DFT results

1. bare Ru(0001), reaction Cu(hfac)2 → Cu(hfac)* + hfac* (Cu(hfac)2 = bis(hexafluoroacetylacetonato)copper), 1.57 nm² cell: r²SCAN+rVV10 (remark: an unconfirmed saddle) Cu-O distance at the transition state (a bond that the reaction breaks, shorter of two) 2.44 Å, Cu-O distance at the transition state (a bond that the reaction breaks, longer of two) 2.56 Å, lower bound on the transition state's imaginary frequency 33 cm-1